First-principles data

Formula, Space group, Method, Result
zinc-blende BePo, F-43m, r2SCAN+rVV10, volume 25.1 A^3/atom
SrSmAlO₄, "I4mm, #107", r2SCAN, "r2SCAN-BTE phonon thermal conductivity at 300 K, maximised over all directions 7.70 W m-1 K-1"